DFT results

Compound; Symmetry; System; Functional; Remark; Result
rhombohedral Ti3C2; R-3m, rhombohedral; -; r²SCAN+rVV10; -; mean atomic volume 12.0 Å³ per atom
hexagonal Ti6AgAl; P-6m2, hexagonal; -; PBEsol; doubtful; electrical resistivity at 300 K 171.3 μΩ-cm
tetragonal CrFe2Ni; P4/mmm, tetragonal; at p = 2.5 GPa; r2SCAN; doubtful; "DOS near E_F (about ±0.2 eV) 0.379 states/eV per atom; mean carrier speed at the Fermi energy 3.891 10⁵ m/s; near-E_F spin polarization -80.67 %; largest local spin magnetic moment μ_spin 3.051 μB"
orthorhombic BaCd2O3; Immm, orthorhombic; -; HSE06; -; mean atomic volume 15.5 Å³ per atom
orthorhombic TaV5Sn6; Immm, orthorhombic; -; WC; -; DOS near E_F (about ±0.4 eV) 0.757 states/eV per atom
cubic Mn3Pb; Pm-3m, cubic; -; HISS; not the ground state; "DOS near E_F (about ±0.2 eV) 0.388 states/eV per atom; near-E_F spin polarization -33.22 %; G_Hill 25.73 GPa; polycrystalline Young's modulus (Hill) 65.22 GPa; elastic stiffness coefficient c11 86.48 GPa; elastic stiffness coefficient c12 26.83 GPa"
trigonal La3YS6; P3m1, trigonal; -; PBEsol; -; enthalpy of formation -2.15 eV atom⁻¹
cubic RuNi3Si8; Pm-3m, cubic; under biaxial strain of +1.6% in the (001) plane; r2SCAN; -; "ρ 5.117 g cm⁻³; average nearest-neighbor distance 2.355 angstrom; d_min(Ru–first shell) 2.409 angstrom; longest Ru–X distance (X = first-shell neighbor) 2.409 angstrom; out-of-plane strain normal to (001) -2.146 %"
trigonal Mo3S3Se2Te; P3m1, trigonal; -; PET-MAD-S 1.6 (machine-learned potential); doubtful: it includes the strain energy of another functional's geometry; enthalpy of formation -0.53 eV atom⁻¹
tetragonal ScRhGaAl4; P4/mmm, tetragonal; -; revTPSS; -; DOS near E_F (about ±0.2 eV) 0.279 states/eV per atom
rhombohedral Ca2SSe; R3m, rhombohedral; -; PBEsol; without LO-TO splitting; highest Γ-point phonon frequency 278 cm-1
TiVN; P3m1; -; HSE06; without LO-TO splitting; highest Γ-point phonon frequency 615 cm-1
tetragonal Sc2Ga; I4/mmm, tetragonal; -; AM05; -; "DOS near E_F (about ±0.2 eV) 1.001 states/eV per atom; mean carrier speed at the Fermi energy 2.374 10⁵ m/s"
bcc tellurium hexafluoride; -; -; rev-vdW-DF2; doubtful: two programs disagree under rev-vdW-DF2; mean atomic volume 19.5 Å³ per atom
hexagonal ZrV2B6; P6/mmm, hexagonal; -; PET-OMAD-S (machine-learned potential); -; "G_Hill 217.1 GPa; polycrystalline Young's modulus (Hill) 500.2 GPa; elastic stiffness coefficient c11 578.7 GPa; elastic stiffness coefficient c12 79.01 GPa; elastic stiffness coefficient c13 115.7 GPa; elastic stiffness coefficient c33 398.2 GPa"
rhombohedral IrNiSi4; R-3m, rhombohedral; -; r2SCAN; -; DOS near E_F (about ±0.2 eV) 0.184 states/eV per atom
monoclinic Cd2MnI5Cl; Cm, monoclinic; +3% [100] uniaxial strain, lateral dimensions fixed; LDA+U; -; total magnetic moment per atom 0.56 μB/atom
CuSnBi; F-43m; -; PBEsol+D3(BJ); -; enthalpy of formation 0.06 eV atom⁻¹
rhombohedral Ca4SeTe3; R3m, rhombohedral; -; HSE06; without LO-TO splitting; highest Γ-point phonon frequency 234 cm-1
MgCd2Se3; Cmc21; -; SCAN+rVV10; doubtful: it includes the strain energy of another functional's geometry; mixing energy relative to CdSe and MgSe in the P63mc structure 0.858 meV/atom
tetragonal CaAg2SiTe4; I-42m, tetragonal; -; r2SCAN; -; mean atomic volume 33.1 Å³ per atom
orthorhombic Pt2IrZn; Cmmm, orthorhombic; -; r2SCAN; -; "electron-phonon mass enhancement parameter λ 0.383; electronic mean free path ℓ at 300 K 7.907 nm"
tetragonal AgAu; P4/nmm, tetragonal; in the unit cell of AgIn; LAK; doubtful; mean carrier speed at the Fermi energy 10.73 10⁵ m/s
tetragonal GeSi3C4; P-4m2, tetragonal; uniaxial strain ∥ [001]: +1.5%; r2SCAN; -; "strain-induced change in total energy 2.482 meV/atom; longitudinal stress in uniaxial tension (+) or compression (−) 5.008 GPa"
rhombohedral NaScCuAgCl6; R3, rhombohedral; -; PBEsol; -; "G_Hill 10.32 GPa; polycrystalline Young's modulus (Hill) 27.91 GPa; elastic stiffness coefficient c11 49.11 GPa; elastic stiffness coefficient c12 25.93 GPa; elastic stiffness coefficient c13 23.46 GPa; elastic stiffness coefficient c33 40.62 GPa"
tetragonal HfTiNbIn; P4mm, tetragonal; -; MACE-MPA-0 (machine-learned potential); -; enthalpy of formation -0.15 eV atom⁻¹
cubic LiRbKAs; F-43m, cubic; -; HSE06; -; mean atomic volume 32.6 Å³ per atom
LaYO3; P3m1; 1 + 1 superlattice; PBEsol; -; calculated band gap E_g 3.99 eV
Ir2PtCuAl2; C2; -; HSE06; -; lowest zone-center optical phonon frequency (negative if imaginary) 79.01 cm-1
monoclinic CsKC8N6; Cm, monoclinic; -; PET-MAD-S 1.6 (machine-learned potential); -; θ_D from elastic constants 183.3 K
monoclinic GaAl6Sb3As4; C2/m, monoclinic; -; PBEsol; without LO-TO splitting; highest Γ-point phonon frequency 278 cm-1
Ga2AlN3; P3m1; at 5 GPa; r2SCAN; -; mean atomic volume 10.8 Å³ per atom